{"compound": "Sc2S2Se", "space_group": "Immm", "method": "DFT (r2SCAN)", "energy of formation [eV/atom]": -2.12}
{"compound": "LuCu4In", "space_group": "F-43m", "system": "(001) plane strained biaxially by +3.6%, remaining dimensions unchanged", "method": "DFT-PBEsol", "remark": "without LO-TO splitting", "top optical phonon [cm-1]": 247}
{"compound": "ordered Ga0.8Al0.2Sb", "space_group": "I-4m2", "method": "PET-OMAD-S (machine-learned potential)", "elastic constant C44 [GPa]": 35.39, "Poisson's ratio (Hill average)": 0.266, "Vickers hardness (empirical estimate) [GPa]": 4.037, "longitudinal speed of sound in a polycrystal [km/s]": 3.976, "transverse speed of sound in a polycrystal [km/s]": 2.245, "elastic Debye temperature [K]": 243.0}
{"compound": "LaNiBi", "space_group": "F-43m", "system": "[001]–[110] shear strain: +1.2%", "method": "HISS+SOC", "calculated smallest direct gap [eV]": 0.966, "energy relative to the unstrained cell [meV/atom]": 0.321, "shear stress [GPa]": 0.344}
{"compound": "TlCdBiCl6", "space_group": "P312", "method": "MGGAC", "calculated band gap [eV]": 4.17}
{"compound": "Mo2RuNi", "space_group": "Cmmm", "method": "DFT-PBEsol", "remark": "without LO-TO splitting", "top optical phonon [cm-1]": 244}
{"compound": "ordered Mg0.25Hg0.75Te", "space_group": "P-4m2", "method": "PBEsol+D3(BJ)", "energy of formation [eV/atom]": -0.22}
{"compound": "Ag4TiS4", "space_group": "I-42m", "system": "cell parameters taken from Ag4TiSe4", "method": "PBE0+SOC", "calculated band gap [eV]": 2.84}
{"compound": "wurtzite AlN", "method": "hybrid DFT (HSE06)", "calculated smallest direct gap [eV]": 5.615, "expt.": "band gap 6.1 eV (wurtzite, 0 K)"}
{"compound": "InSb", "space_group": "P4/nmm", "method": "vdW-DF3-opt1", "density of states within about 0.2 eV of the Fermi level [states/eV per atom]": 0.308}
{"compound": "BaAuIn3", "space_group": "I4mm", "system": "(110) biaxial strain, ε = -2%", "method": "MS2", "density of states within about 0.2 eV of the Fermi level [states/eV per atom]": 0.401}
{"compound": "AgSe2O5", "space_group": "C2/c", "method": "SevenNet-0+D3(BJ) (machine-learned potential)", "volume [Å³/atom]": 16.0}